HISS run on Mg2SeTe (P3m1), (11-20) surface, 13.2 Å film finished: calculated bandgap = 3.57 eV